{"formula": "hexagonal Al2Sc", "sg": "P6_3/mmc", "case": "Y_Sc, 1 of 12 replaced", "xc": "TASK", "density of states within about 0.4 eV of the Fermi level [states/eV per atom]": 0.485}
{"formula": "cubic Cr4InAuS8", "sg": "F-43m", "case": "In_Cr (q = 0), cell size N_atoms = 28", "xc": "GGA-PBEsol", "remark": "doubtful: the moment doesn't fit the electron count, so bands are partly filled on this k-mesh", "density of states within about 0.4 eV of the Fermi level [states/eV per atom]": 0.239, "spin polarisation near the Fermi level [%]": 74.68, "net spin moment of the cell [μB]": 20.86, "largest spin moment on one atom [μB]": 2.737}
{"formula": "trigonal Sn2NbHf6", "sg": "P31m", "case": "v_Hf (q = 0) (11-fold site), cell size N_atoms = 27", "xc": "r²SCAN", "density of states within about 0.4 eV of the Fermi level [states/eV per atom]": 0.714}
{"formula": "Pt4Se5STe2", "sg": "P1", "xc": "HSE06+D3(BJ)", "density of states within about 0.4 eV of the Fermi level [states/eV per atom]": 0.181}